Calculated properties

Na4LiInO4 (Pmmn) / HSE06 / computed band gap 3.41 eV
Ge2Ta2O9 (C2/c, No. 15) / HSE06 / computed band gap 4.35 eV
SnHg2SiP4 (I-4, No. 82) / r²SCAN / computed band gap 0.78 eV
Cd2Sr2P2Se (R-3m, No. 166) / DD-RSH-CAM with spin-orbit coupling / computed band gap 2.06 eV
Ni4Tb3P4 (Immm, No. 71) / r²SCAN (remark: 4f levels left out) / computed band gap 0.00 eV
NaAgAl2F8 (Amm2) / HSE06 / computed band gap 4.90 eV
OsSiAsP (Pnma) / G0W0 with spin-orbit coupling / computed band gap 0.98 eV
NaYZn2S4 (P-3m1) / HSE06 / computed band gap 2.99 eV